DFT results

Crystal & Space group & Method & Result \\
\hline
ErCuAl & P-62m & r²SCAN & NN Cu–Al separation 2.57 Å; NN Er–Cu separation 2.88 Å \\
Rb3CePu3S8 & R-3m & r2SCAN+rVV10 & NN Pu–S separation 2.78 Å; NN Ce–S separation 2.79 Å; NN Rb–S separation 3.34 Å \\
Tl2ReBr4Cl2 & C2/m & r2SCAN+rVV10 & NN Re–Cl separation 2.35 Å; NN Re–Br separation 2.51 Å; NN Tl–Cl separation 3.26 Å \\
ZrCuB & Cmcm & r²SCAN & nearest-neighbour B–B distance 1.80 Å; NN Cu–B separation 2.47 Å; NN Zr–B separation 2.49 Å \\
NaLuMo2O8 & I-4 & r²SCAN & NN Mo–O separation 1.78 Å; NN Lu–O separation 2.33 Å; NN Na–O separation 2.44 Å \\
SrCaLa2 & P4mm & r²SCAN & nearest-neighbour La–La distance 3.67 Å; nearest-neighbour Ca–Ca distance 3.89 Å; nearest-neighbour Sr–Sr distance 3.89 Å \\
Sc3CrB7 & Cmcm & r²SCAN & nearest-neighbour B–B distance 1.75 Å; NN Cr–B separation 2.21 Å; NN Sc–B separation 2.48 Å \\
Ba3PbF8 & I4/mmm & r²SCAN & NN Pb–F separation 2.60 Å; NN Ba–F separation 2.67 Å \\
Y2Rh3Cu & R-3m & r²SCAN & NN Rh–Cu separation 2.57 Å; NN Y–Rh separation 2.96 Å \\
Ba2Sr6MnTi7O22 & Cmm2 & r2SCAN+U & NN Ti–O separation 1.92 Å; NN Mn–O separation 2.05 Å; NN Sr–O separation 2.70 Å; NN Ba–O separation 2.78 Å \\
AgCuO2 & C2 & r2SCAN+U & NN Cu–O separation 1.94 Å; NN Ag–O separation 2.13 Å \\
CrTe2I & C2/m & r2SCAN+rVV10 & NN Cr–Te separation 2.69 Å; NN Cr–I separation 2.81 Å \\
RhCuAuIn & Pmmm & r²SCAN & NN Cu–Au separation 2.72 Å; NN Rh–In separation 2.72 Å \\
LaScNi17 & R3m & r²SCAN & nearest-neighbour Ni–Ni distance 2.33 Å; NN Sc–Ni separation 2.78 Å; NN La–Ni separation 2.95 Å \\
Pb2AcInTe4 & I-4m2 & r2SCAN+rVV10 & NN Pb–Te separation 3.26 Å; NN Ac–Te separation 3.30 Å; NN In–Te separation 3.30 Å \\
Zr3GeSi & Cmmm & r²SCAN & nearest-neighbour Si–Si distance 2.48 Å; nearest-neighbour Ge–Ge distance 2.58 Å; NN Zr–Si separation 2.76 Å; NN Zr–Ge separation 2.78 Å \\